First-principles data

With HSE, we obtain for LuAgTe$_{2}$ (1 0 1) in P$\bar{4}$2$_{1}$m, no. 113 (d$_{slab}$ = 7.7 Å) a valence band maximum below the vacuum level of 5.75 eV. Calculations on CrSb$_{3}$SeS$_{7}$ in R3m, no. 160 with HSE yield a computed bandgap energy of 0.00 eV. With r2SCAN+rVV10, we obtain for Pb$_{5}$Se$_{2}$Te$_{3}$ (1 0 0) in Immm, no. 71 (d$_{slab}$ = 6.7 Å) (remark: doubtful: the cells may differ in a second way, such as a distortion that only some of them made, so their differences needn't come from the stated change) a surface energy per unit area of 0.57 J/m². With r2SCAN+D3(BJ), we obtain for HfNiBi in Pmma, no. 51 a unit cell dimension a of 3.987 Å, a b of 3.246 Å, a lattice constant c of 10.04 Å, a ρ of 11.41 g/cc, an average nearest-neighbour interatomic distance of 2.597 Å and a mean shortest distance from Bi to any other atom of 2.703 Å. Calculations on HfZr$_{4}$C$_{5}$ (1 1 0) in I4/mmm, no. 139 (d$_{slab}$ = 7.0 Å) with GGA-PBEsol yield an electronic DOS in a window of about ±0.2 eV centered on the Fermi energy of 0.193 states/eV per atom. Calculations on neutral H at an interstitial site (H$_{i}$) in CaScPt$_{2}$Al in I$\bar{4}$m2, no. 119 (25-atom supercell, referenced to the pure elements) with r²SCAN yield a defect formation enthalpy ΔH$_{f}$ of -0.03 eV. Calculations on a (100) film of MoAl (about 8 Å thick, with Ti for the outermost Al) with GGA-PBEsol yield an average nearest-neighbour interatomic distance of 2.600 Å, a vertical height h between the lowest and highest atoms of 6.445 Å and a first-neighbor distance from a substitutional site to the film's host atoms of 2.510 Å. With GGA-PBEsol, we obtain for Pd$_{6}$AgAl$_{2}$ in Fmmm, no. 69 a cell volume per atom of 14.5 Å³/atom.